perovskite compound SrTiO3, (111) film at 0% biaxial strain, space group R3c / r2SCAN+rVV10 (remark: not checked against measurements; its symmetry isn't settled) / ECoN(Ti): 5.9 / maximum deviation of titanium from its ideal crystallographic position: 0.06 Å / maximum deviation of oxygen from its ideal crystallographic position: 0.11 Å
rutile-type TiO2–HfO2 superlattice with (100) interfaces, 1 and 1 cation planes in turn, stress-free, space group Cmm2 / r2SCAN+rVV10 (remark: not checked against measurements) / ECoN(Ti): 5.1 / maximum deviation of titanium from its ideal crystallographic position: 0.21 Å / maximum deviation of oxygen from its ideal crystallographic position: 0.07 Å
tetragonal (P42/nmc) Hf0.5Zr0.5O2 with Y on 6.25% of the cation sites, Ti on 3.12% of the cation sites and compensating vacancies on 1.56% of the O sites, stress-free, one quasi-random Zr15Hf14Y2TiO63 cell / r2SCAN+rVV10 / ECN of Ti: 4.2 / mean bond distance of Ti to its bonded neighbours: 1.883 Å / ECN of O: 3.3 / mean bond distance of O to its bonded neighbours: 2.145 Å
Ruddlesden-Popper Sr3Ti2O7 with 2 Al for Ti and 1 O vacancy in 2 formula units, lowest arrangement found, stress-free, space group Cmmm / r2SCAN+rVV10 (remark: not checked against measurements) / ECoN(Ti): 6 / maximum deviation of titanium from its ideal crystallographic position: 0.02 Å / average Al–ligand bond length: 1.847 Å / min. Al bond length: 1.791 Å / ECoN(Al): 5 / maximum deviation of aluminum from its ideal crystallographic position: 0.27 Å